formula, case, method, remark, result
amorphous In-Ga oxide (In:Ga = 1:5), "O atom (bonded to 3 Ga; 2.97 Å from the defect) at interstitial H (charge +1; as a hydroxyl; nearest metals Ga at 2.3 Å, Ga at 2.5 Å, Ga at 2.6 Å, Ga at 2.7 Å and Ga at 2.9 Å)", DFT (r2SCAN), such values missed their lab check; a learned potential made the glass, oxygen-17 quadrupolar coupling C_Q 6.00 MHz; electric-field-gradient (EFG) asymmetry η 0.12
amorphous indium gallium zinc oxide with an atomic ratio of In:Ga:Zn = 1:4:1, "O atom (bonded to 2 Ga and 1 Zn; 3.33 Å from the defect) at an O vacancy (charge +2; the missing O was bonded to 3 Ga; nearest metals Ga at 2.3 Å, Ga at 2.3 Å, Ga at 2.9 Å, Zn at 3.0 Å and Ga at 3.0 Å)", DFT (r2SCAN), such values missed their lab check; a learned potential made the glass; includes a lasting rearrangement of the glass, oxygen-17 quadrupolar coupling C_Q 6.69 MHz; electric-field-gradient (EFG) asymmetry η 0.38
amorphous indium gallium zinc oxide with an atomic ratio of In:Ga:Zn = 2:3:1, "O atom (bonded to 1 In and 3 Ga at 1.88 to 2.40 Å), non-defective cell, melt-quench realization 3", HSE06 on r2SCAN geometries, such values missed their lab check; a learned potential made the glass, oxygen-17 quadrupolar coupling C_Q 3.32 MHz
amorphous indium-zinc oxide (5:1 In:Zn), "O atom (bonded to 3 In; 1.79 Å from the defect) at interstitial H (charge +1; as a hydroxyl; nearest metals In at 2.6 Å, In at 2.7 Å, In at 2.8 Å, In at 2.9 Å and In at 3.1 Å)", LAK on r2SCAN geometries, such values missed their lab check; a learned potential made the glass, oxygen-17 quadrupolar coupling C_Q 3.35 MHz